Calculated properties

Al2Mo [I4/mmm] by DFT-r2SCAN => lowest optical phonon at the zone centre (negative if imaginary) 252.5 cm⁻¹
NbSiC2 [P63mc] by DFT-PBE => density 4.843 g/cm³, mean distance to the nearest neighbour 1.966 Å, lattice constant a 3.223 Å, lattice constant c 11.05 Å, mean distance from the Nb site to its 4 nearest neighbours 2.089 Å
ZnMnTe2 [R3m] by r2SCAN+rVV10 (remark: not the ground state) => largest spin moment on one atom 4.389 μB
GaAlN2 [P3m1], +1% biaxial strain in the (0001) plane by DFT-PBEsol => lowest optical phonon at the zone centre (negative if imaginary) 183.1 cm⁻¹
Al3Ga2P3As2 [Cm], -1.5% (100) biaxial strain by SevenNet-0 (machine-learned potential) => energy relative to the unstrained cell 4.011 meV/atom, mean in-plane stress, positive in tension -1.967 GPa
Ge4SSe7 [Pm] by PBE+D3(BJ) => density of states within about 0.4 eV of the Fermi level 0.276 states/eV per atom
Co13Mn4Pr2 [R3m] by DFT-PBE (remark: 4f levels left out) => calculated gap between filled and empty bands at the mesh's k-points, which can be wider than the band gap (0 if under 0.1 eV) 0.00 eV
zinc-blende ZnS [F-43m], -2% biaxial strain in the (111) plane by DFT-PBE => lowest optical phonon at the zone centre (negative if imaginary) 270.4 cm⁻¹, mean electronic relative permittivity 5.918, long-wavelength refractive index (mean over directions) 2.433, birefringence (extraordinary less ordinary index) 0.039 [experimental value: unstrained ZnS (cubic, F-43m): electronic permittivity 5.1 (298 K); unstrained ZnS (wurtzite, P63mc): size of the birefringence 0.004 (single crystal, at 1400 nm); unstrained ZnS (β, cubic, F-43m): refractive index 2.368 (single crystal, at 589 nm)]
Hf2Ti2CrN5 [I4mm] by PET-OMat-S (machine-learned potential) => formation energy -1.5 eV/atom
InBAsSb [R3m] by DFT-PBE => bulk modulus 62 GPa
SiGe7 [Amm2], shear strain of +1.2% between the [100] and [010] directions by Tersoff (force field) => energy relative to the unstrained cell 0.458 meV/atom, shear stress 0.548 GPa
NbTaY6O14 [C2/m] by DFT-PBE => hole mass (harmonic mean over directions) 1.756 m_e
In2K2IClBr2 [P4mm] by PET-OMat-S (machine-learned potential) => formation energy -1.3 eV/atom
tetragonal perovskite barium metatitanate by GW (G0W0 from PBEsol) => calculated smallest direct gap 3.982 eV [experimental value: smallest direct gap 3.13 eV (tetragonal, single crystal, 298 K, from k^2 extrapolation, optical absorption edge)]
MnCuSb [I-4m2], -1% strain applied along the [001] axis by DFT-PBE => density of states within about 0.4 eV of the Fermi level 0.391 states/eV per atom, largest spin moment on one atom 3.729 μB [experimental value: unstrained MnCuSb (cubic, F-43m): ordered moment 3.9 μB (for Mn, 4.2 K)]
wurtzite SiGe [P63mc] by PBE0 => calculated smallest direct gap 1.846 eV
NiPtGe2 [Pmn21], +3% strain applied along the [001] axis by PW91 => density of states at the Fermi level 0.376 states/eV per atom
SiSn [P63mc], starting from P63mc structure 2 by DFT-r2SCAN (remark: doubtful: it includes the strain energy of another functional's geometry) => formation energy 0.2 eV/atom
SiGe3 [C2/m] by PET-OMat-S (machine-learned potential) => volume 23 Å³/atom
NiPtV [Imm2] by DFT-PBEsol => lattice constant a 2.652 Å, lattice constant b 3.616 Å, lattice constant c 7.914 Å, density 13.33 g/cm³, mean distance to the nearest neighbour 2.575 Å, shortest distance from V to its first shell of neighbours 2.564 Å
V2GeO4F2 [Pnma], -1% (100) biaxial strain by DFT-r2SCAN (remark: doubtful: the run may have ended in a false, metastable or unconverged electronic or spin state) => mean in-plane stress, positive in tension -0.404 GPa
Zn2SSe [P3m1], -1.5% strain applied along the [11-20] axis by Stillinger-Weber (force field) => energy relative to the unstrained cell 1.335 meV/atom, uniaxial stress, positive in tension -1.369 GPa
Sn4CuAu2Co [P2/m] by DFT-r2SCAN => formation energy -0.1 eV/atom
Ga4N3P [P3m1] by r2SCAN+rVV10 => density of states within about 0.2 eV of the Fermi level 0.051 states/eV per atom
ScInGa2O6 [P-3m1] by DFT-PBE => hole mass (harmonic mean over directions) 2.210 m_e
InAlSb2 [P-4m2], -1% uniaxial strain along [100] by PET-MAD-S 1.6 (machine-learned potential) => energy relative to the unstrained cell 0.627 meV/atom, uniaxial stress, positive in tension -0.621 GPa
AlB2-type Ni2Th, fixed ThCu2 cell by DFT-r2SCAN (remark: without LO-TO splitting) => highest zone-center phonon 139 cm-1
Li7TaO6 [R3], -0.75% uniaxial strain along [1-100] by PET-OMat-S (machine-learned potential) => energy relative to the unstrained cell 0.214 meV/atom, uniaxial stress, positive in tension -0.973 GPa
Ru2WTi [P4/mmm] by DFT (LDA) (remark: doubtful: it includes the strain energy of another functional's geometry) => formation energy -0.3 eV/atom
Ge2SnN4 [P21/m] by DFT-PBE => calculated band gap 0.9 eV
FeLiF4 [Cmmm] by WC (remark: not the ground state) => volume 11 Å³/atom
WTi [Cmmm] by DFT (LDA) => volume 15 Å³/atom